Computed values

We ran LDA on Li_{Ta} in D022 tantalum trialuminide (1 in 9) (remark: doubtful: it includes the strain energy of another functional's geometry) and found that its substitutional energy is 1.19 eV. We ran MACE-MPA-0 (machine-learned potential) on In substituting for Al in LaAg3Al (space group I4mm) (1 in 5) and found that its substitutional energy is 0.24 eV. When Bi_{Mg} in MgCd₂HgSe₄ (space group I4̄2m) (1 in 4) is calculated with HSE06 (remark: doubtful: it includes the strain energy of another functional's geometry), the substitutional energy is 3.82 eV. We ran r2SCAN on Ba_{Sr} in SrYGa₄ (space group I4̄m2) (1 in 5) and found that its substitutional energy is 0.43 eV.